At the r2SCAN+rVV10 in VASP level, AlEt3 adsorbed on Si0.5Ge0.5(100)-(2×1), with one H on each dimer atom (molecularly adsorbed at 0.82 per nm²) (remark: not checked against measurements; one random arrangement of the alloy; counts from the monomer, though the vapour can be largely dimers; at best metastable, as a reacted form is lower in r2SCAN+rVV10) shows an adsorption energy (negative if bound) of -0.75 eV.
According to r2SCAN+rVV10, the band of the bend of SiH bonded to C and two Si (mixed with the skeletal bend at C bonded to four Si; C-Si stretch of SiH2 bonded to C and Si; the highest in wavenumber of 3 such; one mode per cell) at the reacting site after the step Si2H6(g) → Si2H5* + H* (at the two atoms of one dimer (bare Si and bare C)) on bare silicon (001) surface with a 2×1 reconstruction (2.4 nm² per periodic cell) (remark: the product may have lower forms) has a harmonic wavenumber of 826 cm-1.
According to HSE06 on r2SCAN+rVV10 geometries, 5L WSe₂ (AbA/BaB/AbA/BaB/AbA stacking) (stacking order: bottom → top, anions: uppercase) (remark: not checked against measurements) has a valence band maximum relative to the vacuum above (at Γ) of -5.245 eV, a share of the valence band maximum on layer 1 from the bottom of 5 %, a share of the valence band maximum on layer 2 from the bottom of 26 %, a share of the valence band maximum on layer 3 from the bottom of 38 %, a share of the valence band maximum on layer 4 from the bottom of 26 % and a share of the valence band maximum on layer 5 from the bottom of 5 %.
At the GGA-PBEsol level, perovskite SrZrO3 ((001) film at -1% biaxial strain, space group P21/m, pseudocubic axes a ≤ b, single domain at 0 K and fixed strain) (remark: not checked against measurements) shows a lowest principal static permittivity of 30.1, a middle principal static permittivity of 35.7 and a highest principal static permittivity of 40.6.